Calculated properties

We ran HSE06 hybrid DFT on N on O's site in MgNb2O6 (space group Pbcn) (site 8d at 0.24 0.38 0.42) (remark: further charges may be stable) and found that its photoluminescence linewidth at 300 K for recombination of a conduction-band electron with the defect in charge state 0 is 0.68 eV.

When the (101̄) surface plane of CaCo₃P₄O₁₄ (space group P2₁/c) (terminated by half a plane of O, with Co, O (out of PO), O, P (out of PO), half a plane of O and O beneath, from the bulk band edges) is calculated with r2SCAN+U, the ionization potential is 7.13 eV.

When N_O in sodium mercury oxide Na₂HgO₂ (space group I4/mmm) (in the growth that favours it most) is calculated with r2SCAN with HSE06 band edges, the formation energy for EF in the middle of the band gap is 3.42 eV.

When Fᵢ in barium silver palladium fluoride BaAg₂PdF₆ (space group C2/m) is calculated with r2SCAN with HSE06 band edges (remark: further charges may be stable), the acceptor ionization energy (0/-) is 1.33 eV and the (0/-) thermodynamic transition level below the conduction band edge is 1.96 eV.

When TaSeS (space group R3m) is calculated with r2SCAN+rVV10, the overall nucleus-to-nucleus thickness of the 2D sheet is 3.21 angstrom, the monolayer strain on release from the crystal is 0.0 %, the repeat distance per layer in the bulk is 6.30 angstrom and the minimum interatomic separation between neighbouring layers is 3.65 angstrom.

We ran r2SCAN meta-GGA on the (2-1-13) surface of Li8PbO6 (space group R-3) (ending in Li over Li, Li and 2 O) and found that its surface energy σ is 0.77 J m⁻².

When Baᵢ in barium titanium oxide BaTi₅O₁₁ (space group P2₁/c) is calculated with HSE06 hybrid DFT, the PL band width W(300 K) for hole capture by the +1 state is 0.71 eV.

When O_P in barium phosphide BaP₁₀ (space group Cmc2₁) (site 4a at 0 0.19 0.58, in the growth that favours it most) is calculated with r2SCAN with HSE06 band edges, the formation energy at the VBM for charge state +1 is 0.98 eV, the formation energy at the VBM for charge state 0 is 2.24 eV and the formation energy at the VBM for charge state -1 is 3.10 eV.